DFT results

a 3-layer stack of WSe2 in AbA BcB AbA stacking, sites lettered from the bottom, anions in capitals by LDA (remark: not checked against measurements) → lattice constant (fixed at the monolayer value) 3.252 Å, electrostatic potential difference (vacuum above minus vacuum below) 0.0 mV, out-of-plane dipole moment per unit area P_2D (positive upward) 0.000 pC/m
indium gallium zinc oxide (P2/m), pair made of a hafnium-for-indium substitution and a gallium vacancy defect, Ga and Zn ordered in rows, charge -1, spin 1/2, on the In site with 6 O at a mean 2.19 Å, about C1 symmetry, nucleus: In with 6 O at 2.13 to 2.22 Å, 4.87 Å from the atom with the most spin by HSE06 (remark: the isotropic part lacks core polarization) → indium-115 isotropic HFC constant -4.25 MHz, b(¹¹⁵In) (A∥ = a + 2b) 0.27 MHz
reaction Si2H6* → SiH3SiH2* + H* on Si-terminated tetragonal MoSi2(112) precovered with 4.0 N(CH3)2 per nm², supercell area of 1.24 nm² by rev-vdW-DF2 (remark: this method missed its lab check on clean surfaces' barriers; the barrier may be too high, as the path starts above the reactants' lowest state; the saddle is mainly another motion than the bond's breaking) → intrinsic activation energy of the surface step, from the adsorbed reactant 1.03 eV, E_a of the reverse step, with the products adsorbed apart as the reference 1.45 eV, transition-state level on the energy profile, with the gas-phase reactant as zero 0.69 eV
HCOOH adsorbed on hydroxylated hexagonal La2O3(0001), with 10.0 OH per nm², coverage 0.83 per nm², intact by r2SCAN+rVV10 (remark: not checked against measurements; one of several forms of this termination; the surface is metastable, as it has a lower form; at best metastable, as a reacted form is lower in r2SCAN+rVV10; a bond of the surface opens) → adsorption energy E_ads (negative = exothermic) -0.68 eV
pristine TiN(100), surface Ti atom (bonded to 5 N, and to O of the adsorbate; 0.5 Å above the adsorbate-free surface's top heavy atom; one of 3 alike) beside reacted O3 (split into 3 × O (on Ti)), surface coverage 0.86 nm⁻² by r2SCAN+rVV10 (remark: other products may be lower) → smallest bonded Ti–N distance 2.18 Å, longest Ti–N bond length 2.63 Å, Ti–O bond length to the adsorbate 1.62 Å
cobalt disilicide (Fm-3m), interstitial molybdenum atom by RPBE on r2SCAN geometries (remark: not checked against measurements) → dissolution energy of Mo, referenced to bulk Mo 0.22 eV
reaction Ru(Cp)* + O* → Ru(cyclo[CCHCHCHCH])* + OH* on Ru(10-11) by rev-vdW-DF2 (remark: this method missed its lab check) → E_a relative to separately adsorbed reactants 1.59 eV
aqueous cleavage of the Sn-O bond of Sn(OH)3-OIn(OH)2(H2O) (a cluster model of an oxide of In, Ga, Zn or Sn, such as IGZO or ITO) by water, 3 extra explicit H2O, pure water, hydrolysis reaction by r2SCAN-D4/SMD//B3LYP-D4 (remark: this method missed its lab check; the change with temperature is unreliable; the metal has fewer neighbors than in many solids, so may react far more easily than its film; the metal may hold too few waters; ωB97M-V's barriers on metals are below measured ones; forms with a further bridge, which can be much lower, were left out) → lg(k/s⁻¹) per bond from Eyring theory in pure H2O at 80 °C 5.4, lg(k/s⁻¹) per bond from Eyring theory in pure H2O at 160 °C 6.7
isolated P⁰–Co⁰ atom pair, lowest state found, E_int/V_nn, with V_nn the nuclear repulsion energy by scalar-relativistic r2SCAN (remark: not checked against measurements; r2SCAN's free Co atom has a configuration that isn't the lowest in CCSD(T)) → φ(r = 0.8 Å) 0.0210, φ(r = 0.9 Å) 0.0136, φ(r = 1 Å) 0.00897, φ(r = 1.1 Å) 0.00604, φ(r = 1.2 Å) 0.00399, φ(r = 1.3 Å) 0.00246
gas-phase reaction Al(CH3CH(CH2)CH3)2(CH3) → Al(CH3CH(CH2)CH3)2 + CH3 by PBE0-D3(BJ) (remark: not checked against measurements) → molar reaction enthalpy at 298 K 331.8 kJ mol⁻¹, Δ_rS(298 K, 1 bar) 145 J/(mol K)
gaseous PbCl2, name: lead dichloride by ωB97M-V without VV10//ωB97X-D3(BJ) (remark: not checked against measurements) → rotationally averaged electronic polarisability in the static limit 10.6 Å^3
HfCp2Me2 adsorbed on α-cristobalite SiO2(101) with 4.9 single silanols per nm², not dissociated, surface concentration 0.61E14 cm-2 by r2SCAN+rVV10 (remark: this method missed its lab check) → adsorption energy E_ads (negative = exothermic) -0.86 eV